| crystal | symmetry | case | theory | remark | result |
|---|---|---|---|---|---|
| bare, unpassivated (-111) surface of the monoclinic polymorph of ZrO$_2$ | - | C atom (bonded to 2 H, C and Ga, and to Zr of the surface) of intact adsorbed GaEt3, adsorbed at a surface density of 0.75 × 10¹⁴ per cm² | HSE06 ΔSCF on r2SCAN+rVV10 geometries | not checked against measurements | C 1s core-level shift vs. C bonded to 2 H, C and Ga in gas-phase GaEt3 -0.89 eV |
| β-silicon nitride | P6$_3$/m, no. 176 | complex of Al on the Si site and Mg on the Si site, charge 0, spin 1/2, about C1 symmetry, nucleus: Mg with 4 N at 1.91 to 2.05 Å, part of the defect, 2.05 Å from the atom with the most spin | hybrid DFT (HSE06) | - | ²⁵Mg quadrupolar coupling constant C$_Q$ -17.6 MHz; asymmetry parameter of the electric-field-gradient (EFG) tensor 0.49; ∫(ρ↑ − ρ↓) dV over the atom's Voronoi cell -0.003 electrons; N$_s$↑ − N$_s$↓ in the atom's PAW sphere -0.001 electrons; integrated p spin density inside the atomic PAW sphere -0.002 electrons |
| alpha-beryllium oxide | - | Li on the Be site, total spin moment of 1 μB in the 0 charge state and 0 μB in the -1 charge state | r2SCAN + one-dimensional multiphonon theory with HSE06 coupling | from an extrapolated curve; near or past the s-wave limit, so it only shows fast capture; such values missed their lab check badly, and real capture can be far faster | direct nonradiative multiphonon hole capture cross section at T = 300 K, initial charge state -1 9.4e-13 cm² |
| In substituting for P near the interface between Al$_2$O$_3$ and In-terminated InP(001) | - | 4.7 Å into the InP from interface 2, the lower cation-terminated (001) face of InP against Al2O3, at a site bonded to 4 In | HISS | one site in one model; includes a wider rearrangement of the stack; not converged with the cell's size; the same calculation in HSE06 missed its lab check | E(+4/+3) − E$_V$, with E$_V$ of InP 0.35 eV; E(+3/+2) − E$_V$, with E$_V$ of InP 0.51 eV |
| gaseous FeCpEt(CO)2 | - | name: dicarbonyl(cyclopentadienyl)(ethyl)iron | ωB97X-D3(BJ) | - | ZPE correction 4.631 eV |
| hydroxylated α-Al2O3(0001), with 5.1 terminal OH and 5.1 bridging OH per nm² | - | etch step *Al + *OH + HI(g) → *Al-I + H2O(g) (HI turning OH into H2O), 1.37 nm² cell | RPBE//r2SCAN+rVV10 | not checked against measurements; a higher saddle may lie on the way; the saddle covers only a later part of the step; the saddle may be that of another motion | E$_a$ from the start of the path 0.03 eV; E(TS) − E(separated reactants) -0.07 eV; overall barrier height (greatest energy of any state above any preceding one, desorption steps included) 0.09 eV |
| bare (110)-oriented W | - | band of the C-C stretch of CH bonded to two C and W (mixed with the bend of CH bonded to two C and three W; the lower in wavenumber of 2 such; 2 modes per cell) at the reacting site after the step RuCp2 → Ru(C5H5)* + C5H5*, 1.1 nm² per periodic cell | DFT (PBEsol) | such values missed their lab check in r2SCAN+rVV10; the product may have lower forms | ω$_{harm}$ (intensity-weighted mean) 941 cm⁻¹ |
| gold | Fm-3m, no. 225 | freestanding (111) thin film (t = 1.19 nm), 5 atomic layers thick, top surface covered by an ordered oxygen overlayer at 6.8 atoms nm⁻², T = 300 K, current ∥ [1-21] | RPBE on rescaled r2SCAN geometries | not checked against measurements; partly reconstructed from the ideal cut | ballistic conductance per unit width for a Fermi level shift of -0.2 eV 9.67 G₀/nm; ballistic conductance per unit width for a Fermi level shift of -0.1 eV 9.80 G₀/nm; ballistic conductance per unit width for a Fermi level shift of +0.1 eV 9.22 G₀/nm; ballistic conductance per unit width for a Fermi level shift of +0.2 eV 9.34 G₀/nm |
| interstitial-type O defect near the boundary of non-crystalline ZrO$_2$ on non-crystalline Al$_2$O$_3$ | - | 4.9 Å past interface 1 into the amorphous Al$_2$O$_3$, for q = +2 bound to 2 Al + 1 O, for q = -2 bound to 4 Al, E$_F$ at the a-ZrO$_2$ valence-band edge, reference O$_2$ molecules | HISS | one site in one model; not converged with the cell's size; not checked against measurements | E^f (q = +2) -1.30 eV |
| the gas-phase dissociation AsMe2(OiPr)⁻ → AsMe(OiPr)⁻ + CH3 | - | - | ωB97M-V//ωB97X-D3(BJ) | not checked against measurements; the ion is at best metastable | energy change on dissociation at 0 K 1.28 eV |
| amorphous indium zinc oxide with an atomic In:Zn ratio of 1:1 | - | O atom (bonded to 3 In and 1 Zn; 2.89 Å from the defect) at an O vacancy (charge +2; the missing O was bonded to 2 In and 2 Zn; nearest metals In at 2.1 Å, In at 2.2 Å, Zn at 2.4 Å, Zn at 2.7 Å and Zn at 3.3 Å) | LAK on r2SCAN geometries | such values missed their lab check; a learned potential made the glass | NQCC C_Q for ¹⁷O -2.12 MHz |
| amorphous gallium zinc oxide with an atomic Ga:Zn ratio of 1:2 | - | O atom (bonded to 4 Zn; 3.76 Å from the defect) at interstitial H (charge -1; as H on metal; nearest metals Zn at 1.7 Å, Ga at 1.7 Å, Zn at 2.7 Å, Zn at 3.0 Å and Zn at 3.1 Å) | HSE06 on r2SCAN geometries | such values missed their lab check; a learned potential made the glass; usually not the lowest form at this charge; the sign means little, as η is near 1 | NQCC C_Q for ¹⁷O 1.38 MHz |
| Zr(NEtMe)4 adsorbed on hydroxylated bixbyite Y2O3(111), with 3.1 bridging OH per nm² | - | molecular adsorption, coverage 0.52 nm⁻² | rev-vdW-DF2//r2SCAN+rVV10 | not checked against measurements | E$_{ad}$ (negative values indicate attraction to the surface) -1.72 eV |
| chlorinated monoclinic HfO2(-111), with 9.2 Cl per nm² | - | ligand transfer Cl* + Hhfac → hfac* + HCl, which hands hfac to a top Hf atom (originally bonded to 4 O and 3 Cl), 1.31 nm² cell | ωB97M-V//r2SCAN+rVV10 | r2SCAN+rVV10 missed its lab check on barriers; a far lower form of the product probably exists; a lower path may exist; includes the strain of a crowded layer; the saddle may be that of another motion | transition-state energy relative to the adsorbed products 0.75 eV |
| calcium fluoride | Fm-3m, no. 225 | complex of O on the F site and O on the F site, charge 0, D2h symmetry, local vibrational mode: the 2nd highest of 3 | RPBE at r2SCAN's lattice | - | harmonic vibrational frequency 507 cm⁻¹ |
| H interstitial in 1:3:2 (In:Ga:Zn) amorphous In-Ga-Zn oxide | - | q = +1, hydroxyl site: O coordinated by Zn (1.91 Å), Zn (2.01 Å), Zn (2.09 Å), next O 1.56 Å away from H | DFT (r2SCAN) | a learned potential made the glass; this method's wavenumbers just missed their lab check | harmonic O–H bond-stretching wavenumber 3067 cm⁻¹; oxygen–hydrogen bond length 0.993 angstrom; QTAIM charge of H 0.62 e |
| dissociative attachment of an electron to the isolated 1:1 pyridine adduct of W(CO)$_5$ to give the W(CO)$_5$⁻ anion and free pyridine | - | py: pyridine | ωB97M-V//ωB97X-D3(BJ) | not checked against measurements | E$_{th}$ (thermochemical, 0 K) -0.47 eV |
| bilayer of a-Al$_2$O$_3$ on top of a-In$_3$GaZn$_2$O$_8$ | - | Al atom (bonded to 4 O at 1.75 to 1.91 Å and 1 F at 1.87 Å; bonded to the added F; 2.2 Å into the amorphous Al2O3 from the interface) at an O vacancy with added F (charge +1; 1.8 Å into the amorphous Al2O3 from the interface) in a stack | r2SCAN ΔSCF on HSE06 geometries | atoms' shifts narrowly missed their lab check; one small model of the interface; includes a wider rearrangement of the stack; the frozen core made Al's shifts 12% off in test molecules | defect-induced shift in the Al 2p binding energy of the same atom 0.80 eV |
| an extra Pd atom in amorphous Ti37Al27C36 | - | relaxed from the largest voids, mean over sites | PBEsol on r2SCAN geometries | not checked against measurements; a learned potential made the glass; an estimate, as the glass settled further at some sites | solution energy with respect to elemental bulk Pd -1.04 eV |
| H interstitial near where Al$_2$O$_3$ meets the (0001) face of Al$_{0.25}$Ga$_{0.75}$N | - | 2.4 Å into the Al0.25Ga0.75N from interface 2, the N face, (000-1), of Al0.25Ga0.75N against Al2O3, bonded to 1 N at charge +1, bonded to 2 Al + 1 Ga at charge -1 | HISS | one site in one model; the same calculation in HSE06 missed its lab check | E(+1/-1) − E$_V$, with E$_V$ of Al$_{0.25}$Ga$_{0.75}$N 3.78 eV |
| interstitial Ir in amorphous In$_2$O$_3$ | - | net charge -1, mean of per-cell minimum-energy sites | DFT (r2SCAN) | this method missed its lab check; a learned potential made the glass | nearest-neighbor distance of Ir 2.00 angstrom |
| gaseous Si(SiH3)2 | - | name: bis(silyl)silicon | binary-encounter-Bethe (BEB) theory on G0W0 levels//ωB97X-D3(BJ) | not checked against measurements | Maxwell-averaged electron ionisation rate coefficient ⟨σv⟩ at T$_e$ = 2 eV 7.4e-16 m³/s; Maxwell-averaged electron ionisation rate coefficient ⟨σv⟩ at T$_e$ = 3 eV 5.1e-15 m³/s; Maxwell-averaged electron ionisation rate coefficient ⟨σv⟩ at T$_e$ = 5 eV 2.8e-14 m³/s; Maxwell-averaged electron ionisation rate coefficient ⟨σv⟩ at T$_e$ = 10 eV 1.2e-13 m³/s |
| Ti$_2$CN | I4$_1$/amd, no. 141 | Cl hopping between interstitial positions, at rest Cl takes a site of C and pushes that atom out, at the highest saddle for diffusion in three dimensions, Cl next to 2 N and 4 Ti and 2 C, host N displaced off the lattice sites | DFT (r2SCAN) | - | QTAIM atomic charge q(Cl) -0.53 e; Cl Bader volume 12.1 Å^3 |
| GaN(10-10) with one NH$_2$ on each top Ga and one H on each top N, with adsorbed CO | - | coverage 1.01 per nm², reacted: CH2NO (with NH2 from the surface, on Ga) | rev-vdW-DF2//r2SCAN+rVV10 | not checked against measurements; other products may be lower | reactive adsorption energy E$_{ads}$ vs. gas-phase adsorbate (more negative = stronger binding) -0.56 eV |